DFT results

According to r2SCAN, the Na/Ge (110) interface has an interface energy of 0.0543 J/m².
At the r2SCAN level, the Mo3Si/AlP (001) interface shows an interface energy of 1.95 J/m².
At the r2SCAN level, the Dy/CdTe (110) interface shows an interface energy of -2.11 J/m².
According to r2SCAN, the MoSi2/AlSb (001) interface has an interface energy of 1.96 J/m².
According to r2SCAN, the MoSi2/GaP (001) interface has an interface energy of 1.90 J/m².
According to r2SCAN, HfSi on AlGaAs2(001) has an interface energy of 1.02 J/m².
According to r2SCAN, the Ga/In2AsP (110) interface has an interface energy of 0.502 J/m².
At the r2SCAN level, the TiGe2/AlAs (001) interface shows an interface energy of 1.03 J/m².